When melt-quenched amorphous Ti–Te–O (17 at.% Ti, 16.3 at.% Te and 66.7 at.% O) is calculated with r2SCAN+rVV10 (remark: a learned potential made the glass; this method failed its lab check; its conductivities tend to be low), the κAF(100 K) is 0.354 W/m-K, the κAF(150 K) is 0.491 W/m-K, the κAF(200 K) is 0.592 W/m-K, the κAF(250 K) is 0.665 W/m-K, the κAF(400 K) is 0.786 W/m-K and the κAF(500 K) is 0.825 W/m-K.
We ran r2SCAN+rVV10 on melt-quenched amorphous In–Zn–W–Ga–O (18 at.% In, 10.4 at.% Zn, 6.1 at.% W, 3.8 at.% Ga and 61.6 at.% O) (remark: a learned potential made the glass; this method failed its lab check; its conductivities tend to be low) and found that its κAF(100 K) is 0.411 W/m-K, its κAF(150 K) is 0.530 W/m-K, its κAF(200 K) is 0.610 W/m-K, its κAF(250 K) is 0.665 W/m-K, its κAF(400 K) is 0.751 W/m-K and its κAF(500 K) is 0.777 W/m-K.
We ran r2SCAN+rVV10 on amorphous Ti65Ga13La12Hf10 oxide (remark: a learned potential made the glass; this method failed its lab check; its conductivities tend to be low) and found that its κAF(100 K) is 0.458 W/m-K, its κAF(150 K) is 0.666 W/m-K, its κAF(200 K) is 0.819 W/m-K, its κAF(250 K) is 0.929 W/m-K, its κAF(400 K) is 1.11 W/m-K and its κAF(500 K) is 1.16 W/m-K.
When amorphous Si70Al30 oxide is calculated with r2SCAN+rVV10 (remark: a learned potential made the glass; this method failed its lab check; its conductivities tend to be low), the κAF(600 K) is 1.18 W/m-K.